Computed values

| formula | case | theory | remark | r_min(E = 1 eV) [angstrom] | r_min(E = 3 eV) [angstrom] | r_min(E = 10 eV) [angstrom] | r_min(E = 30 eV) [angstrom] | r_min(E = 100 eV) [angstrom] |
|---|---|---|---|---|---|---|---|---|
| isolated neutral V–Ba diatomic system | head-on approach along the lowest potential curve found, at the stated c.m. energy | scalar-relativistic r2SCAN | not checked against measurements; r2SCAN's free V atom has a configuration that isn't the lowest in CCSD(T) | 2.014 | 1.880 | 1.657 | 1.408 | 1.117 |